Simulation summary

According to HSE06 on r²SCAN geometries, an In atom (neighbours O at 2.06, 2.10 and 2.26 Å; nearest metal Zn at 2.76 Å; 2.35 Å from the defect) with the most spin in its sphere at an O vacancy holding one H (charge 0; as H on metal; the missing O was bonded to 2 In and 1 Zn; nearest metals Zn at 1.7 Å, In at 2.3 Å, In at 2.4 Å, Ga at 3.2 Å and Ga at 3.7 Å) in low-density a-InGaZnO₄ (ρ = 4.75 g/cm³) (remark: not checked against measurements; a learned potential made the glass; this method's Ga and In couplings were 30 to 70% too small in two measured radicals; the isotropic part lacks core polarization; this form is never the stable one in HSE06) has an isotropic ¹¹⁵In HFCC of 5045 MHz, a ¹¹⁵In hyperfine interaction along the principal axis of weakest coupling of 4958 MHz, a second-strongest principal hyperfine coupling to the indium-115 nucleus of 4966 MHz and a principal value of A(¹¹⁵In) with the largest magnitude of 5212 MHz.
At the PW6B95-D3(BJ)//ωB97X-D3(BJ) level, the gas-phase ligand exchange Ni(acac)2 + BH3 → NiH(acac) + BH2OC(CH3)(CHC(CH3)(O)) (acac: acetylacetonate) (remark: not checked against measurements; a ground state's spin is unsure) shows an enthalpy of reaction at 298 K of -11.1 kJ/mol.
According to r²SCAN, a Ga atom (bonded to 4 O; 3.62 Å from the defect) at an O vacancy holding one H (charge +1; as H on metal; the missing O was bonded to 2 In, 1 Ga and 1 Zn; nearest metals Ga at 2.0 Å, In at 2.3 Å, In at 2.5 Å, Zn at 2.5 Å and In at 3.4 Å) in amorphous indium gallium zinc oxide with an atomic ratio of In:Ga:Zn = 5:1:3 (remark: not checked against measurements; a learned potential made the glass; without the cell's charged background, about 0.2 eV higher per unit of positive charge; with the core hole its sign may differ) has a Ga 1s XPS binding energy shift (initial-state approximation) referenced to the mean of all Ga sites in the defect-free film of -0.07 eV and an initial-state contribution to the Ga 1s binding energy shift, referenced to the same atom with no defect present of -0.38 eV.
At the r²SCAN level, a lithium–tin defect pair (Li_Ga–Sn_Ga) in gallium(III) nitride (charge 0, C1 symmetry, local vibrational mode: the 3rd highest of 5, in a phonon gap) shows a KE(defect Li)/KE(mode) of 0.30, a squared amplitude of the normalised mass-weighted eigenvector on one N atom at a distance of 1.97 Å from the defect Li of 0.16, a squared amplitude of the normalised mass-weighted eigenvector on one N atom at a distance of 1.98 Å from the defect Li of 0.14, a squared amplitude of the normalised mass-weighted eigenvector on one N atom at a distance of 2.19 Å from the defect Li of 0.11 and an inclination to the c axis of the motion of the lithium atom in the defect of 84 deg.
At the rev-vdW-DF2 level, the reaction CH2NH* → CHNH* + H* on Ru/Si-terminated CsCl-type RuSi(110) (remark: this method missed its lab check) shows an intrinsic activation energy of the surface step, from the adsorbed reactant of 0.66 eV and an apparent activation barrier, referenced to the gas-phase reactant of -0.60 eV.
According to transition-state theory on ωB97M-V//r²SCAN+rVV10, the reaction EtSH → SEt* + H* (by S-H scission, opening one of the surface's Si-O bonds; EtSH = ethanethiol) on amorphous SiO2 with 4.1 OH per nm² (1.45 nm² cell, gas at 10 Pa) (remark: r2SCAN+rVV10 missed its lab check on sticking probabilities; a lower path may exist; one patch of a glass that a learned potential made; the product can fall back, so it assumes a further step that takes 1 s; the slab has a lower form; with estimated vibrations) has a lg(r_net / s⁻¹) per site, competing pathways excluded, T = 150 °C of -15.5, a lg(r_net / s⁻¹) per site, competing pathways excluded, T = 250 °C of -14.9, a lg(r_net / s⁻¹) per site, competing pathways excluded, T = 350 °C of -14.7 and a lg(r_net / s⁻¹) per site, competing pathways excluded, T = 450 °C of -14.5.
At the transition-state theory on rev-vdW-DF2//r²SCAN+rVV10 level, the reaction Ta(NMe2)5 → C10H29N5Ta* + H* (by C-H scission; Ta(NMe2)5 = pentakis(dimethylamido)tantalum) at a full inhibitor layer of acetylacetone (enol) (bound by Hacac → C5H7O2* + ½ H2; 2.5 per nm²), less one molecule per cell, on bare (0001) face of ruthenium (1.57 nm² periodic slab, gas held at 10 Pa) (remark: not checked against measurements; with estimated vibrations) shows a decadic logarithm of the rate coefficient in s⁻¹ for reaction out of the adsorbed state at 250 °C of 3.7.
According to scalar-relativistic CCSD(T), a pair of neutral Mn and Kr atoms in vacuum (energy: CM frame, scattering: classical, potential: repulsive part, state: lowest found) (remark: not checked against measurements; less sure, as one determinant describes the pair poorly) has a cross section for momentum transfer at an energy of 100 eV of 3.99 Å², a cross section for momentum transfer at an energy of 300 eV of 2.42 Å², a cross section for momentum transfer at an energy of 1000 eV of 1.29 Å² and a cross section for momentum transfer at an energy of 3000 eV of 0.638 Å².
At the r²SCAN+rVV10 level, a top Sc atom (originally bonded to 5 F) carrying 2 Cl (the surface has 2 F fewer) on ScF3(100) at its fivefold site (1.62 nm² cell) (remark: a state may be metastable) shows a Bader partial charge on the scandium atom of 2.22 e, a total Bader charge of the ligands of -1.41 e, an outward displacement of the Sc atom of 0.03 Å, a shortest Sc-surface bond distance, d_min of 1.97 Å and a residual coordination number of the Sc atom to the surface of 4.
At the PBE0-D3(BJ)//ωB97X-D3(BJ) level, the gas-phase ion-pair formation e⁻ + TeCl → Te⁺ + Cl⁻ + e⁻ (remark: not checked against measurements) shows a 0 K thermochemical limit for the reaction of 8.19 eV.
At the PBEsol ΔSCF on r²SCAN geometries level, C on Si's site next to O on C's site in 4H-SiC (P63mc) (4H polytype, charge 0, on the Si site with 4 C at 1.88 to 1.89 Å and the C site with 4 Si at 1.88 to 1.90 Å, atom: O with 3 Si at 1.83 to 1.84 Å, part of the defect) (remark: such values missed their lab check) shows an O 1s XPS chemical shift vs. O on the C site (q = +2) of -1.15 eV.
At the harmonic transition-state theory on r²SCAN+rVV10//rev-vdW-DF2 level, Rh(CH₂CHCH₂)₃* dissociation into Rh(CH₂CHCH₂)₂* and CH₂CHCH₂* on the Al/Rh-terminated RhAl(110) surface (remark: the same calculation in rev-vdW-DF2 missed its lab check on barriers; only an estimate, as no saddle converged) shows a log10 of the forward rate constant in s⁻¹ at 200 °C of 4.7, a log10 of the forward rate constant in s⁻¹ at 300 °C of 6.2, a log10 of the forward rate constant in s⁻¹ at 400 °C of 7.2, a log10 of the reverse reaction rate per site in s⁻¹ at unit coverages and 300 °C of -16.7 and a log10 of the reactive sticking coefficient at 300 °C of -2.4.
At the RPBE ΔSCF on r²SCAN+rVV10 geometries level, a surface Ir atom (bonded to 9 Ir, and to 2 C of the adsorbate; 0.2 Å above the adsorbate-free surface's top heavy atom; one of 2 alike) beside intact adsorbed pyrrole on bare Ir(111) (coverage 0.98 per nm²) (remark: its lab check passed, but had no case like this) shows an E_B(Ir 4f7/2) (E_F = 0, calibrated to one experimental line) of 60.72 eV and an Ir 4f7/2 relative binding energy (substrate line set to zero) of -0.08 eV.
According to r²SCAN+rVV10, the tetragonal P42/nmc phase of ZrO₂ with La (6.25% of cation sites) and Si (3.12% of cation sites), charge-balanced by vacancies on 1.56% of the O sublattice (stress-free, Zr₂₉La₂SiO₆₃ SQS supercell, one configuration) has a mass density of 6.035 g/cc and an ω_eff of the polar phonons of 242 cm⁻¹.
According to r²SCAN+rVV10, the etch step *NbOCl + *Cl → NbOCl2(g) (the Nb is an adatom, and takes Cl from the terrace) on Nb(110) with a terrace Cl density of 0.8 per nm² (A = 1.23 nm² per surface cell) (remark: not checked against measurements; the saddle may be that of another motion) has an activation energy barrier of 0.54 eV and an activation energy of the reverse reaction, measured from an intermediate of 0.35 eV.
According to ωB97M-V//r²SCAN+rVV10, MoO₂Cl₂ on pristine cubic (bixbyite) Y₂O₃(111) (coverage 0.52 per nm², reacted: split into MoO2Cl (on O and Y) and Cl (on Y), 1 Mo-Cl bond opened) (remark: not checked against measurements; other products may be lower) has a reactive adsorption energy from the gas (negative if exothermic) of -4.42 eV.
At the r²SCAN molecular dynamics level, a recoiling O atom in Si2N2O (sinoite structure, axes c < b < a, bonded to 2 Si, 200-atom cell at 0 K, kicked about 3° off [0-10], 100° from pointing at a bonded neighbour, one trajectory after a recoil of 13.1 eV) shows a recoil atom kinetic energy after 2.68 fs of 12.59 eV, a recoil atom kinetic energy after 4.48 fs of 11.69 eV, a recoil atom kinetic energy after 6.29 fs of 10.45 eV, a recoil atom kinetic energy after 8.17 fs of 9.03 eV, a recoil atom kinetic energy after 12.26 fs of 6.25 eV and a recoil atom kinetic energy after 18.45 fs of 3.56 eV.
At the r²SCAN level, Gd,Sc-codoped polar orthorhombic (Pca2_1) HfO₂ with Gd on 3.12% and Sc on 3.12% of the cation sites and compensating vacancies on 1.56% of the O sites (σ = 0, Hf₃₀GdScO₆₃ SQS (one configuration), homogeneous P reversal through P4_2/nmc) (remark: the same calculation in r2SCAN+rVV10 missed its lab check; real films switch at far lower fields) shows an ideal coercive field from the steepest point of the switching energy profile, forward of 16.0 MV/cm and an intrinsic switching field from the maximum slope of the energy path, backward of 14.2 MV/cm.
At the ωB97M-V/SMD//B3LYP-D4 with no outer waters level, the [Ag(CN)₄]³⁻ anion in water (tetrahedral, singlet, ligand bound by 4 C; ligand, in any protonation state: cyanide) shows a net atomic charge of silver from intrinsic atomic orbitals of 0.63 e and a mean intrinsic atomic orbital (IAO) charge per CN ligand of -0.91 e.
According to LC-ωPBE-D3(BJ)/SMD//B3LYP-D4, the aqueous cleavage of the Sn-O bond of Sn(OH)3-OSn(OH)3 (a cluster model of SnO2) by oxalic acid (3 additional explicit water molecules, 1 M etchant, pathway in which the metal first binds the incoming group) (remark: this method missed its lab check; includes the metal's uptake of water; the metal may hold too few waters; forms with a further bridge, which can be much lower, were left out) has a ΔG(separated reactants → Int3, 25 °C) with the bond unbroken and a new metal-bound group other than H₂O of -153.8 kJ/mol and a Gibbs free energy change from the separated reactants to the product complex at 25 °C of -103.9 kJ/mol.
At the HSE06 level, an oxygen-for-phosphorus substitution in indium(III) phosphide (ground-state configuration in each charge state) shows a one third of the trace of the isotropic elastic dipole tensor, Tr(P)/3, in the +1 charge state with the Fermi energy at the valence-band edge (positive if the defect expands the lattice) of -8.5 eV.
At the LDA level, wurtzite Al₀.₆₇Sc₀.₃₃N with 12.5% B on the cation sublattice (stress-free, Al₂₆Sc₁₆B₆N₄₈ SQS supercell, one configuration) (remark: the same calculation in r2SCAN+rVV10 missed its lab check) shows an ε_∞ perpendicular to c of 5.67 and an ε_zz^∞ (z ∥ c) of 5.86.
According to CCSD(T)//ωB97X-D3(BJ), gaseous Co(CO)2 (name: dicarbonylcobalt) (remark: not checked against measurements; a ground state's spin is unsure) has an electron affinity (adiabatic) of 0.63 eV and a vertical detachment energy (VDE) of the anion of 0.69 eV.
According to transition-state theory on CCSD(T)//PBE0-D3(BJ), the gas-phase reaction SiF3(StBu) → SiF3(SH) + Me2C=CH2 (remark: not checked against measurements) has a log10[k∞(200 °C)/s⁻¹] of -8.2, a log10[k∞(300 °C)/s⁻¹] of -4.3 and a log10[k∞(400 °C)/s⁻¹] of -1.6.
According to ωB97M-V//ωB97X-D3(BJ), the product complex of the gas-phase ligand exchange ZnCl2 + Zn(C2H5)2 → Zn(C2H5)Cl + Zn(C2H5)Cl (S = 0) (remark: not checked against measurements) has an enthalpy at 298 K with respect to the infinitely separated reactants of -116.2 kJ/mol.
At the HSE06-D3(BJ)//r²SCAN+rVV10 level, the reaction Cl* + H* → HCl(g) (recombinative desorption; both atoms leave one Ge atom) with both atoms from the first of two neighbouring top atoms that aren't dimerised (GeH-Cl and GeH-H) on otherwise H-covered Ge(001)-2×1 under −1.5% in-plane strain (lateral cell area of 2.48 nm²) (remark: not checked against measurements) shows a reaction energy to the separated products of 1.48 eV, a reaction energy with products still adsorbed of 1.23 eV and a desorption energy of the volatile product of 0.24 eV.
At the PBEsol (partly with r²SCAN force constants) + T-matrix and Boltzmann transport level, a lanthanum-for-magnesium substitution in magnesia (+1 charge state, 1 × 10²⁰ defects per cm³, excluding phonon scattering by free carriers) (remark: the same calculation in r2SCAN missed its lab check on dopants that give free carriers) shows a κ_lat at 300 K with the defects modeled as pure mass disorder of 43.3 W/mK.
According to r²SCAN-D4//ωB97X-D3(BJ), gaseous Hf(OMe)4(PH3) (name: tetramethoxo(phosphine)hafnium) (remark: not checked against measurements; the ion is at best metastable) has an electron affinity (adiabatic) of -0.19 eV and a vertical detachment energy (VDE) of the anion of 0.94 eV.
At the r²SCAN level, a fluorine–fluorine defect pair (F_O–Fᵢ) in baddeleyite-type hafnium dioxide (net charge 0, at the O lattice position having 3 Hf atoms 2.04 to 2.14 Å away) (remark: such values missed their lab check) shows an O 1s initial-state CLS (binding-energy scale, perfect-crystal reference) of one atom at a distance of 2.5 Å from the defect centre of 0.21 eV, an O 1s initial-state CLS (binding-energy scale, perfect-crystal reference) of one atom at a distance of 2.7 Å from the defect centre of -0.20 eV, an initial-state ΔE_B(O 1s), defective minus perfect crystal, for a single atom 2.8 Å from the defect centre (lower signed value of 2 site types there) of 0.00 eV, an initial-state O 1s core-level binding energy shift relative to the pristine crystal for an atom 2.8 Å from the defect center (higher value of 2 inequivalent site types at that distance) of 0.19 eV, an O 1s initial-state CLS (binding-energy scale, perfect-crystal reference) of one atom at a distance of 2.9 Å from the defect centre of -0.06 eV and an O 1s initial-state CLS (binding-energy scale, perfect-crystal reference) of one atom at a distance of 3.1 Å from the defect centre of -0.11 eV.
According to transition-state theory on r²SCAN+rVV10, the reaction AlCl2* → AlCl* + Cl* (decomposition of an adsorbed fragment; the group's Cl moves to a surface Si atom that is two bonds from its site, and its Al atom bonds to a surface Si atom that is three or more bonds from its site) at the two atoms of one dimer (Si-AlCl2 and Si-Cl) on Si(001)-(2×1) with no spectator adsorbates around the reaction site (lateral cell area of 2.36 nm²) (remark: this method missed its lab check on barriers; the saddle may be that of another motion; the surface rearranged as it relaxed) has a log10(k/s⁻¹) from an intermediate at 400 °C of 10.3, a log10(k/s⁻¹) from an intermediate at 600 °C of 10.9, a log10(k/s⁻¹) from an intermediate at 800 °C of 11.3 and a log10(k/s⁻¹) from an intermediate at 1000 °C of 11.6.
According to ωB97M-V//ωB97X-D3(BJ), the gas-phase dissociative electron attachment e⁻ + HfCl3(NHMe) → HfCl3 + NHMe⁻ (remark: not checked against measurements) has a 0 K thermochemical limit for the reaction of 4.03 eV.
At the r²SCAN level, a Ga atom (bonded to 4 O; 3.53 Å from the defect) at an O vacancy holding two H (charge 0; as two H on metals; the missing O was bonded to 3 Ga; nearest metals Ga at 1.8 Å, Ga at 2.0 Å, Ga at 2.4 Å, Ga at 2.8 Å and Zn at 3.2 Å) in amorphous indium gallium zinc oxide with an atomic ratio of In:Ga:Zn = 1:4:1 (remark: not checked against measurements; a learned potential made the glass; with the core hole its sign may differ) shows a Ga 1s XPS binding energy shift (initial-state approximation) referenced to the mean of all Ga sites in the defect-free film of 0.15 eV and an initial-state contribution to the Ga 1s binding energy shift, referenced to the same atom with no defect present of -0.06 eV.